First-principles data

1. S6Se4Sn5 (Cm, #8), Ga on the Sn site (next to 6 S), 1 in 10: r2SCAN+D3(BJ)-ATM+SOC (remark: doubtful: it includes the strain energy of another functional's geometry) substitution energy 0.86 eV
2. O2Sc (C2/m, #12), P on the O site (next to 4 Sc), 1 in 16: LDA (remark: doubtful: it includes the strain energy of another functional's geometry) substitution energy 5.55 eV